First-principles data

HSE06 gives interstitial Pt (Pt(i)) diffusion in zinc-blende SiGe (an ordered alloy, path: the lowest for long-range travel, charge 0) (remark: not checked against measurements) a lowest principal value of the saddle's elastic dipole less the ground state's orientation average (positive if it expands the crystal) of -5.1 eV, a middle principal value of the saddle's elastic dipole less the ground state's orientation average (positive if it expands the crystal) of -4.2 eV and a highest principal value of the saddle's elastic dipole less the ground state's orientation average (positive if it expands the crystal) of 2.9 eV. PBEsol gives interstitial Pt (Pt(i)) diffusion in alpha-quartz SiO2 in P3221 (path: the lowest for long-range travel along one line, charge 0) (remark: a rival form or path lies close; not checked against measurements) a lowest principal value of the saddle's elastic dipole less the ground state's orientation average (positive if it expands the crystal) of -2.9 eV, a middle principal value of the saddle's elastic dipole less the ground state's orientation average (positive if it expands the crystal) of 0.0 eV and a highest principal value of the saddle's elastic dipole less the ground state's orientation average (positive if it expands the crystal) of 2.3 eV. PBEsol gives V(W)-mediated Al(W) diffusion in W (path: the lowest for long-range travel) (remark: this method missed its lab check) a lowest principal value of the saddle's elastic dipole less the ground state's orientation average (positive if it expands the crystal) of -4.4 eV, a middle principal value of the saddle's elastic dipole less the ground state's orientation average (positive if it expands the crystal) of 3.4 eV and a highest principal value of the saddle's elastic dipole less the ground state's orientation average (positive if it expands the crystal) of 5.4 eV. r2SCAN predicts that F migration by the interstitial mechanism in wurtzite GaN in P63mc (path: the lowest for long-range travel along one line, charge -1) (remark: a rival form or path lies close; not checked against measurements) has a lowest principal value of the saddle's elastic dipole less the ground state's orientation average (positive if it expands the crystal) of -10.0 eV, a middle principal value of the saddle's elastic dipole less the ground state's orientation average (positive if it expands the crystal) of 9.3 eV and a highest principal value of the saddle's elastic dipole less the ground state's orientation average (positive if it expands the crystal) of 9.3 eV. r2SCAN predicts that H migration by the interstitial mechanism in hexagonal La2O3 in P-3m1 (path: the lowest for long-range travel within one plane, charge +1) (remark: a rival form or path lies close; not checked against measurements) has a lowest principal value of the saddle's elastic dipole less the ground state's orientation average (positive if it expands the crystal) of -7.8 eV, a middle principal value of the saddle's elastic dipole less the ground state's orientation average (positive if it expands the crystal) of -4.2 eV and a highest principal value of the saddle's elastic dipole less the ground state's orientation average (positive if it expands the crystal) of 3.8 eV. r2SCAN gives V(Nb)-mediated Mo(Nb) diffusion in Nb (path: the lowest for long-range travel) (remark: a rival form or path lies close; an unconfirmed saddle; the same calculation in PBEsol missed its lab check) a lowest principal value of the saddle's elastic dipole less the ground state's orientation average (positive if it expands the crystal) of -5.2 eV, a middle principal value of the saddle's elastic dipole less the ground state's orientation average (positive if it expands the crystal) of 2.3 eV and a highest principal value of the saddle's elastic dipole less the ground state's orientation average (positive if it expands the crystal) of 2.3 eV. RPBE predicts that V(Ru)-mediated Cr(Ru) diffusion in Ru (path: the lowest for long-range travel) (remark: a rival form or path lies close; the same calculation in PBEsol missed its lab check) has a lowest principal value of the saddle's elastic dipole less the ground state's orientation average (positive if it expands the crystal) of 0.9 eV, a middle principal value of the saddle's elastic dipole less the ground state's orientation average (positive if it expands the crystal) of 1.4 eV and a highest principal value of the saddle's elastic dipole less the ground state's orientation average (positive if it expands the crystal) of 10.6 eV. RPBE gives interstitial F (F(i)) diffusion in Mo (path: the lowest for long-range travel) (remark: the same calculation in PBEsol missed its lab check) a lowest principal value of the saddle's elastic dipole less the ground state's orientation average (positive if it expands the crystal) of -5.6 eV, a middle principal value of the saddle's elastic dipole less the ground state's orientation average (positive if it expands the crystal) of 1.0 eV and a highest principal value of the saddle's elastic dipole less the ground state's orientation average (positive if it expands the crystal) of 5.4 eV.